DFT results

According to HSE06 hybrid DFT, a Si vacancy near the interface of SiO2 on Si(111) (3.8 Å into the Si from interface 2, at a site bonded to 4 Si) (remark: one site in one model; a metastable level; the defect moves or rebonds away from this site; a nearby site is lower; a lower state of another sort isn't counted; this method missed its lab check; includes rebonding) has a vertical CTL (+2 → +1) referenced to the Si VBM of 0.24 eV and an offset ΔQ of the potential energy minima in the configuration coordinate diagram, +2/+1 of 11.1 amu^½ Å.

At the HSE06 hybrid DFT level, interstitial H near the Al<sub>2</sub>O<sub>3</sub>/Si(001) interface (0.2 Å into the amorphous Al2O3 from interface 1, the upper (001) face of Si against Al2O3, bonded to 1 O at charge +1, bonded to 1 Si at charge -1) (remark: one site in one model; a metastable level; its rebonding leaves an atom further out short of a bond; this method missed its lab check; includes rebonding) shows a vertical CTL (0 → -1) referenced to the Si VBM of 1.38 eV, a structural relaxation energy after vertical charging, q = 0 to q = -1 of 0.95 eV and an offset ΔQ of the potential energy minima in the configuration coordinate diagram, 0/-1 of 12.0 amu^½ Å.

According to HSE06 hybrid DFT, interstitial O near the HfO<sub>2</sub>/Si(001) interface (0.9 Å into the amorphous HfO2 from interface 2, the lower (001) face of Si against HfO2, bonded to 1 Hf + 1 Si at charge 0, bonded to 1 Hf + 1 Si at charge -2) (remark: one site in one model; a metastable level; its rebonding leaves an atom further out short of a bond; this method missed its lab check; includes rebonding) has a vertical CTL (-2 → -1) referenced to the Si VBM of -0.18 eV, a structural relaxation energy after vertical charging, q = -2 to q = -1 of 0.36 eV and an offset ΔQ of the potential energy minima in the configuration coordinate diagram, -1/-2 of 19.1 amu^½ Å.

At the HSE06 hybrid DFT level, interstitial H near the HfSiO<sub>4</sub>/Si(001) interface (0.2 Å into the amorphous HfSiO4 from interface 2, the lower (001) face of Si against HfSiO4, bonded to 2 Si at charge +1, bonded to 1 Si at charge -1) (remark: one site in one model; this method missed its lab check; includes rebonding) shows a vertical CTL (0 → +1) referenced to the Si VBM of -0.12 eV, a structural relaxation energy after vertical charging, q = 0 to q = +1 of 0.59 eV and an offset ΔQ of the potential energy minima in the configuration coordinate diagram, +1/0 of 6.1 amu^½ Å.

At the HSE06 hybrid DFT level, interstitial H near the Si<sub>2</sub>N<sub>2</sub>O/Si(001) interface (5.6 Å into the Si from interface 1, bonded to 2 Si at charge +1, bonded to 1 Si at charge -1) (remark: one site in one model; a metastable level; its depth differs with its charge; this method missed its lab check; includes rebonding) shows a vertical CTL (-1 → 0) referenced to the Si VBM of 0.36 eV, a structural relaxation energy after vertical charging, q = -1 to q = 0 of 0.31 eV and an offset ΔQ of the potential energy minima in the configuration coordinate diagram, 0/-1 of 5.2 amu^½ Å.